First-principles data

Task: estimate the HSE06 on r²SCAN+rVV10 geometries result for Pca2_1 HfO2:Si with 3.12% Si on the cation sublattice and 1.56% uncompensated O vacancies on the O sublattice (stress-free, one quasi-random Hf31SiO63 cell, lowest unconstrained path found for polarization reversal in 32 formula units) (remark: not checked against measurements; the saddle is unconfirmed; a path that begins at a vacancy wasn't tried).
Answer: ΔE_sw (switching barrier) 46.0 meV per formula unit

Task: estimate the LDA result for polar orthorhombic Hf0.5Zr0.5O2 (space group Pca2_1) with 6.25% of the cations replaced by Gd and 3.12% of the anions replaced by F (stress-free, one quasi-random Hf15Zr15Gd2O62F2 cell, lowest unconstrained path found for polarization reversal in 32 formula units) (remark: not checked against measurements).
Answer: ΔE_sw (switching barrier) 46.0 meV per formula unit

Task: estimate the r²SCAN+rVV10 result for Ge-alloyed polar Pca2₁ Hf0.5Zr0.5O2 with Ge on 6.25% of cation sites ((001) film at -1% biaxial strain, one quasi-random Hf15Zr15Ge2O64 cell, uniform polarization reversal with oxygen crossing the cation planes, through Pbcm) (remark: not checked against measurements).
Answer: ΔE_sw (switching barrier) 151.0 meV per formula unit, ΔE(reversed − initial), same dopant site occupancy 1.6 meV per formula unit and spontaneous polarization P_s (half the switched charge along c) 75.5 μC cm⁻²

Q: What does r2SCAN give for wurtzite AlN with In on 33.3% of the cation sites ((0001) film at -2% biaxial strain, one quasi-random Al32In16N48 cell, uniform polarization reversal through the layered hexagonal structure) (remark: not checked against measurements)?
A: The ΔE_sw (switching barrier) is 640.7 meV per formula unit, the ΔE(reversed − initial), same dopant site occupancy is -0.2 meV per formula unit and the spontaneous polarization P_s (half the switched charge along c) is 134.4 μC cm⁻².